Calculated properties

We ran LDA on tetragonal Pb2SSe (space group P4/mmm) (remark: doubtful: it includes the strain energy of another functional's geometry) and found that its total energy with respect to the Pmmm structure is 2.16 meV/atom.